Mg4SnSiO8 in F-43m was studied in B3LYP, where its theoretical width of the largest electronic gap close to E_F equals 5.421 eV and its theoretical occupied-unoccupied gap equals 5.421 eV.